Calculated properties

| Compound | Symmetry | System | Method | Remark | Result |
|---|---|---|---|---|---|
| bare rutile TiO2(110) | - | ordered monolayer of the carboxylic acid C19H38O2 (R-COOH → RCOO* + H*, R = octadecyl, H* on a surface anion) | optB88-vdW on rev-vdW-DF2 geometries | not checked against measurements; sensitive to the slab's thickness; a small difference, which magnifies errors | reaction energy ΔE_r per molecule inserted into the monolayer (from 2.61 to 3.49 molecules/nm², negative if downhill) -3.6 eV |
| amorphous In-Ga oxide (In:Ga = 1:5) | - | Ga atom (neighbours O at 1.85, 1.86 and 1.87 Å; H at 1.55 Å; nearest metal Ga at 3.04 Å; 1.55 Å from the defect) at an O vacancy holding one H (charge +1; as H on metal; the missing O was bonded to 3 Ga; nearest metals Ga at 1.9 Å, Ga at 2.1 Å, Ga at 2.4 Å, Ga at 3.4 Å and Ga at 3.6 Å) | r2SCAN | not checked against measurements; a learned potential made the glass; includes a lasting rearrangement of the glass; without the cell's charged background, about 0.2 eV higher per unit of positive charge; with the core hole its sign may differ | initial-state Ga 1s core-level shift (CLS) from the mean Ga binding energy in the defect-free film -0.26 eV; initial-state Ga 1s core-level shift (CLS) from the same atom's binding energy in the pristine structure -0.16 eV |
| Cd_W in free-standing monolayer 2H-WS₂ | - | - | dielectric-dependent range-separated hybrid r²SCAN | such values missed their lab check | (-/2-) level relative to the valence band maximum 2.73 eV; (-/2-) level's depth below the conduction band minimum 0.20 eV; vacuum-aligned ε(-1/-2) -3.71 eV |
| α-cristobalite SiO₂(101) surface with 4.9 single silanols/nm² | - | etch step (*O)2TiF2 + HCl(g) → (*O)TiClF2 + *OH (HCl breaking the Ti-O back bond; once the site has reacted with 1 HF; Ti in place of the reacting Si atom; the site also has a dative bond to *OH), simulation cell of 1.63 nm² | rev-vdW-DF2//r²SCAN+rVV10 | r2SCAN+rVV10 missed its lab check on barriers | back-reaction barrier 0.31 eV |
| aluminium nitride | - | vacant nitrogen site neighboring silicon replacing aluminum, net spin moment: 1 μB for charge +3, 0 μB for charge +2, metastable defect configuration for charge +3 | HISS | one charge is never the lowest (negative U); the pair isn't bound at some charges; such values missed their lab check | classical (Franck-Condon) emission energy for radiative electron capture at charge +3 4.38 eV; vertical excitation energy from the VBM to the defect level, initial charge state +3 2.24 eV |
| baddeleyite-type hafnium(IV) oxide | - | tin replacing hafnium neighboring lutetium replacing hafnium, charge +1, spin 1, about C1 symmetry, nucleus: O with 2 Hf at 2.12 to 2.21 Å and 1 Lu at 2.23 Å, with the most spin | PBEsol on HSE06 geometries | - | isotropic ¹⁷O HFCC -8.66 MHz; anisotropic ¹⁷O hyperfine coupling constant b (A∥ = a + 2b) -33.3 MHz; quadrupolar coupling constant χ of oxygen-17 -7.14 MHz; N↑ − N↓ in the atom's Voronoi cell 0.462 electrons |
| attack of F⁻(aq) that cleaves the Ge–O linkage in GeF₃–OSi(OH)₃ (a molecular model of germanium silicate) | - | microsolvated by 3 extra waters, 1 mol/L etchant, associative route | PBE0-D3(BJ)/SMD//B3LYP-D4 | this method missed its lab check; the change with temperature is unreliable | lg(k/s⁻¹) per bond from Eyring theory at 80 °C and c(etchant) = 1 mol/L 7.7 |
| chlorine-passivated Si(100)-2×1 surface with a single Cl on every dimer atom | - | C atom (in C8H24N4Zr; bonded to 3 H and N; one of 8 alike) of reacted Zr(NMe2)4 (split into C6H18ClN3Zr (with Cl from the slab, with no bond to the surface) and C2H6N (on Si)), areal coverage of 0.85 per square nanometer | r²SCAN ΔSCF on r²SCAN+rVV10 geometries | not checked against measurements; other products may be lower | C 1s chemical shift relative to C bonded to 3 H and N in gaseous tetrakis(dimethylamido)zirconium, averaged over 8 such atoms 0.12 eV; initial-state part of the C 1s shift (relative to C bonded to 3 H and N in gaseous Zr(NMe2)4, a mean over 8 such atoms) 1.14 eV; final-state (screening) part of the C 1s shift relative to C bonded to 3 H and N in gaseous Zr(NMe2)4, a mean over 8 such atoms -1.02 eV |
| monoclinic zirconium(IV) oxide | - | yttrium replacing zirconium, charge 0, spin 1/2, about C1 symmetry, nucleus: O with 2 Zr at 2.17 to 2.19 Å and 1 Y at 2.37 Å, with the most spin | r²SCAN on HSE06 geometries | a lower, rearranged state exists; in a test radical the isotropic part was over 25% off the all-electron value | isotropic ¹⁷O HFCC -78.6 MHz; anisotropic ¹⁷O hyperfine coupling constant b (A∥ = a + 2b) -102 MHz |
| hydrolysis of the Ge–Si bond in the SiGe cluster model Ge(SiH₃)(OH)₂-SiH₃ by H2O in aqueous solution | - | alternative associative route rather than the lowest found, in neat water with 6 additional explicit waters | LC-ωPBE-D3(BJ)/SMD//B3LYP-D4 | this method missed its lab check; the vibrations don't confirm a saddle; ωB97M-V's barriers for Ge and SiGe are far above those from measured etch rates | Gibbs free energy of activation ΔG‡ at 25 °C for the greatest climb from the reactants or any previously reached minimum 160.7 kJ/mol |
| Mo interstitial in a-As₂Se₃ | - | q = +1, mean over supercells | r2SCAN | a learned potential made the glass; the guest binds to a flaw of the glass in some cells | Mo Bader charge, initial configuration of migration 1.11 e; total magnetisation at the starting point of the migration path 1 Bohr magnetons; NN distance of Mo (initial state, IS, of the migration path) 2.34 Å; distortion energy of the amorphous matrix in the initial state of migration 3.03 eV |
| alpha-aluminum(III) oxide | R3̄c | silver replacing aluminum, charge -1, spin 1/2, about C1 symmetry, nucleus: O with 3 Al at 1.81 to 1.95 Å and 1 Ag at 2.02 Å, 2.02 Å from the atom with the most spin | r²SCAN on HSE06 geometries | in a test radical the isotropic part was over 25% off the all-electron value | isotropic ¹⁷O HFCC -59.6 MHz; anisotropic ¹⁷O hyperfine coupling constant b (A∥ = a + 2b) -27.4 MHz |
| copper | Fm3̄m | randomly placed As atoms on Cu sites, 12.0 defects per 100 lattice sites | LDA on PBEsol geometries | - | density of states at the Fermi level 0.30 states/(eV atom) |
| V_O complex with 2 N replacing 2 neighboring O, near the a-SiO₂/a-InGaZnO₄ interface | - | 0.8 Å deep in a-InGaZnO₄, measured from interface 1 | HISS | one site in one model; a lower structure may be missing; involves a charge at which two N have bonded as N2 or its anion; includes a wider rearrangement of the stack; an unsure charge correction; not checked against measurements | passivation reaction energy (negative if exothermic) exchanging atoms with N₂ molecules and O₂ molecules, Fermi level at mid-gap of amorphous InGaZnO₄ 4.94 eV |
| perovskite-phase KTaO₃ | - | (111) epilayer, in-plane strain -2%, space group R3̄m, pseudocubic a ≤ b ≤ c, monodomain, strain clamped, T = 0 K | PBEsol | the same calculation in r2SCAN+rVV10 missed its lab check; the soft mode is very sensitive to the pseudopotentials | lowest principal static dielectric constant 118; second-largest principal static dielectric constant 118; static relative permittivity ε_r (maximum principal value) 176 |
| atomic I adsorbed on Ni/Si-terminated NiSi(111) precovered with 1.9 acac per nm² | - | 1.54 nm² cell, acac: acetylacetonate | RPBE//rev-vdW-DF2 | the same calculation in rev-vdW-DF2 missed its lab check on clean surfaces; the clean surface's cell may differ in width | ΔΔE_ads vs. clean surface (positive = weaker binding) 0.15 eV |
| surface reaction COH* → OH* + C* on HfSi(210) terminated by silicon (axes b < c < a) | - | - | harmonic transition-state theory on optB88-vdW//rev-vdW-DF2 | the same calculation in rev-vdW-DF2 missed its lab check on barriers | log10 k_fwd (s⁻¹) at 200 °C 7.6; log10 k_fwd (s⁻¹) at 300 °C 8.6; log10 k_fwd (s⁻¹) at 400 °C 9.3 |
| hydrogenated amorphous silicon-carbon alloy (a-SiC:H) with 42 at.% H (model composition Si₄₀C₄₄H₆₀) | - | reaction Si-CH3 + H2S → Si-SH + CH4 of one molecule with one Si-CH3 bond, one representative site: d(Si–C) = 1.88 Å, attacked Si neighbors 4 C, leaving C neighbors 3 H + 1 Si, ∠Si–C–X = 106°, 108°, 120° from this bond | PBE0-D3(BJ) on r²SCAN+rVV10 geometries | not checked against measurements; the glass is a bond-switching model | initial-state energy (molecule next to the bond) referenced to the free gas and the bare glass 0.27 eV |
| atomic sulfur occupying a subsurface interstice of aluminum/ruthenium-terminated RuAl(110) | - | S in its lowest-energy position at depths up to 2.15 Å, 1.3 atoms nm⁻² | rev-vdW-DF2 | metastable, as a structure with a displaced host atom lies over 1 eV lower | maximum host-atom displacement 0.61 Å; deformation energy E_def of the host lattice 3.31 eV |
| (101̄0) surface of β-Si₃N₄ bearing 4.5 NH₂ and 4.5 NH per square nanometer | - | band of the scissor of NH2 bonded to Si (6 modes per cell) at the reacting site before the step N-H* + HfCl4 → N-HfCl3* + HCl, in-plane cell area of 1.3 nm² | PBEsol | not checked against measurements; rough, from few k-points | integrated IR absorption intensity per cell, summed over both in-plane polarisations 35 km/mol |
| gaseous IrClBr | - | name: bromochloroiridium | G0W0@ωB97X-D3(BJ)//ωB97X-D3(BJ) | not checked against measurements | vertical ionization energy from occupied level 1 (counted from the HOMO, degenerate levels as one) 9.8 eV; vertical ionization energy from occupied level 2 (counted from the HOMO, degenerate levels as one) 10.3 eV; vertical ionization energy from occupied level 3 (counted from the HOMO, degenerate levels as one) 10.6 eV; vertical ionization energy from occupied level 4 (counted from the HOMO, degenerate levels as one) 10.9 eV; vertical ionization energy from occupied level 5 (counted from the HOMO, degenerate levels as one) 11.3 eV; vertical ionization energy from occupied level 6 (counted from the HOMO, degenerate levels as one) 12.0 eV |
| clean MgO(100) surface | - | surface Mg atom (bonded to 4 O, and to F of the adsorbate; 0.1 Å below the adsorbate-free surface's top heavy atom) beside reacted hexafluorobutadiene (split into C4F5 (on Mg and O) and F (on Mg)), areal coverage of 0.71 per square nanometer | r²SCAN on r²SCAN+rVV10 geometries | other products may be lower | ground-state QTAIM charge of Mg 1.68 e; Bader charge of Mg with the core hole (hole charge included) 2.27 e |
| reaction Rh(acac)(cod)* → Rh(cyclo[CH2CH2CHCHCH2CHCHCH])(acac)* + H* on Rh(111) precovered with 11.4 Al per nm² | - | 1.57 nm² cell, acac: acetylacetonate, cod: 1,5-cyclooctadiene | harmonic transition-state theory on rev-vdW-DF2 | this method missed its lab check on clean surfaces' barriers; the layer has a lower arrangement that the search missed; the search may have missed a lower arrangement of the layer; may be too fast, as any rise to the separated fragments isn't counted | base-10 logarithm of the reactive sticking coefficient at 300 °C 0.0 |
| Al(CH3)3 adsorbed on Ru(0001) precovered with 3.1 Me-amd per nm² | - | 1.59 nm² cell, Me-amd: N,N'-dimethylacetamidinate | optB88-vdW//rev-vdW-DF2 | the same calculation in rev-vdW-DF2 missed its lab check on clean surfaces; a pose with a barely broken bond is lower; an adsorbed state may be short-lived; it may split as it lands; the clean surface's cell may differ in width; it binds differently on the clean surface | ΔΔE_ads vs. clean surface (positive = weaker binding) 1.09 eV |